Calculated properties

Q: What does r2SCAN give for heavily doped β-Ga2O3 (C2/m) in which V occupies 1.67% of the Ga positions (N_V = 6.3×10²⁰ cm⁻³) (ordered neutral dopants, site CN = 6 (O neighbors), undoped-host lattice (r2SCAN), w/o SOC) (remark: not checked against measurements)?
A: The share of the conduction band edge on V is 0.5 % and the spin splitting of the conduction band edge (minority minus majority) is 0.006 eV.